Computed values

CaMg2Cu2Si2 in R-3m, #166 | DFT-r2SCAN | G-modulus: 53.3 GPa | Young's modulus (Y): 128 GPa | Poisson coefficient: 0.20 | calculated density: 3.60 g/cc | incompressibility K: 68.6 GPa | universal elastic anisotropy (AU): 0.51
CuZrS3 in P21/m, #11 | DFT-HSE06 | theoretical energy gap: 0.84 eV
RbSrMnBr5 in C2/c, #15 | r2SCAN+U+rVV10 | CBM effective mass: 0.39 m0
CaScHfPt2 in I-4m2, #119 | DFT-r2SCAN | bulk modulus B0: 106 GPa